DFT results

## short-circuited TiN(111)/Pca2_1-Hf0.5Zr0.5O2(001)/TiN(111) heterostructure with each electrode terminated by its Ti plane, 8 cation planes thick, ordered alloy, rock-salt TiN strained to fit the film, abrupt single-domain model, polarization counted from cubic fluorite, polarized from bottom to top, with one O vacancy between cation planes 6 and 7 from the bottom, on a site that is threefold in the bulk, one per 79 Å², neutral cell
RPBE on r²SCAN+rVV10 geometries results
remark: not checked against measurements; the film became distorted at an interface
vacancy formation energy (relative to O2 at 0 K, uncorrected): 5.34 eV

## MFM capacitor at 0 V (ferroelectric: Pca21 Hf0.5Zr0.5O2 (111), both electrodes: Rh (111)), 6 cation planes thick, ordered alloy, fcc Rh strained to fit the film, abrupt single-domain model, polarization counted from cubic fluorite, polarized from bottom to top, with one O vacancy just above cation plane 5 from the bottom (by its place in the cubic fluorite), on a site that is threefold in the bulk, one per 45 Å², neutral cell
PBEsol on r²SCAN+rVV10 geometries results
remark: not checked against measurements; the defect is spread over several sites
vacancy formation energy (relative to O2 at 0 K, uncorrected): 4.60 eV

## short-circuited Mo(110)/Pca2_1-Hf0.5Zr0.5O2(001)/Mo(110) heterostructure, 8 cation planes thick, ordered alloy, bcc Mo strained to fit the film, abrupt single-domain model, polarization counted from cubic fluorite, polarized from bottom to top, with one O vacancy between cation planes 5 and 6 from the bottom, on a site that is threefold in the bulk, one per 79 Å², neutral cell
PBEsol on r²SCAN+rVV10 geometries results
remark: not checked against measurements; the defect is spread over several sites
vacancy formation energy (relative to O2 at 0 K, uncorrected): 6.13 eV

## short-circuited Ru(0001)/Pca2_1-Hf0.5Zr0.5O2(111)/Ru(0001) heterostructure, 6 cation planes thick, ordered alloy, hcp Ru strained to fit the film, abrupt single-domain model, polarization counted from cubic fluorite, polarized from bottom to top, with one O vacancy just under cation plane 3 from the bottom (by its place in the cubic fluorite), on a site that is fourfold in the bulk, one per 45 Å², neutral cell
RPBE on r²SCAN+rVV10 geometries results
remark: not checked against measurements
vacancy formation energy (relative to O2 at 0 K, uncorrected): 5.51 eV

## short-circuited Pt(110)/Pca2_1-Hf0.5Zr0.5O2(001)/Pt(110) heterostructure, 8 cation planes thick, ordered alloy, fcc Pt strained to fit the film, abrupt single-domain model, polarization counted from cubic fluorite, polarized from bottom to top, with one O vacancy in the outermost layer at the top interface, one per 79 Å², neutral cell
LDA on r²SCAN+rVV10 geometries results
remark: not checked against measurements; the electrode is strained by up to 5.7%; an electrode reconstructed; includes a change in the film far from the defect
vacancy formation energy (relative to O2 at 0 K, uncorrected): 3.08 eV

## a shorted capacitor of polar (Pca21) Hf0.5Zr0.5O2 (001) between IrAl(110) electrodes, 8 cation planes thick, ordered alloy, CsCl-type IrAl strained to fit the film, abrupt single-domain model, polarization counted from cubic fluorite, polarized from bottom to top, with one O vacancy in the outermost layer at the bottom interface, one per 79 Å², neutral cell
LDA on r²SCAN+rVV10 geometries results
remark: not checked against measurements
vacancy formation energy (relative to O2 at 0 K, uncorrected): 3.58 eV